DFT results

SrCa(SO4)2 in Amm2 was studied in r2SCAN+rVV10, where its shear modulus equals 27 GPa and its Young's modulus equals 72 GPa.
CsHfNa2O4Rb in Ima2 was studied in r2SCAN+rVV10, where its shear modulus equals 12 GPa and its Young's modulus equals 32 GPa.
Li4O5U in I4/m was studied in r²SCAN, where its shear modulus equals 55 GPa and its Young's modulus equals 137 GPa.
CGaTiV in P63mc was studied in r²SCAN, where its shear modulus equals 120 GPa and its Young's modulus equals 292 GPa.
Within r²SCAN, Na11Nb4O16 in C2/m is found to have a shear modulus of 40 GPa and a Young's modulus of 100 GPa.
Within r2SCAN+rVV10, Al5As3Se3 in Cm is found to have a shear modulus of 32 GPa and a Young's modulus of 80 GPa.
Within r2SCAN+U, AlK2MnO4 in I-4 is found to have a shear modulus of 37 GPa and a Young's modulus of 95 GPa.
Within r2SCAN+U+rVV10, Ga16Ni7PtS32 in C2/m is found to have a shear modulus of 26 GPa and a Young's modulus of 65 GPa.
Within GGA-PBEsol, Lu2Rb3Sc7Te12 in C2/m is found to have a shear modulus of 24 GPa and a Young's modulus of 61 GPa.
Within r2SCAN+rVV10, O8Sn5 in P21/c is found to have a shear modulus of 49 GPa and a Young's modulus of 117 GPa.
Within r²SCAN, CsRbHf4Zr4N10 in Pm is found to have a shear modulus of 97 GPa and a Young's modulus of 244 GPa.
ZnS in P6422 was studied in GGA-PBEsol, where its shear modulus equals 42 GPa and its Young's modulus equals 108 GPa. As measured, ZnS (phase not stated) has a shear modulus of 31 GPa (polycrystal, 298 K) and a Young's modulus of 75 GPa (polycrystal, CVD).
Within r²SCAN, Ge3Ni6Sb in C2 is found to have a shear modulus of 63 GPa and a Young's modulus of 166 GPa.
tin(IV) carbonate in P21/c was studied in r²SCAN, where its shear modulus equals 32 GPa and its Young's modulus equals 77 GPa.
Within r²SCAN, Ge7Ni12Sc2 in P-6 is found to have a shear modulus of 54 GPa and a Young's modulus of 146 GPa.
Within r²SCAN, Ti4AlGeSi6 in P-1 is found to have a shear modulus of 106 GPa and a Young's modulus of 253 GPa.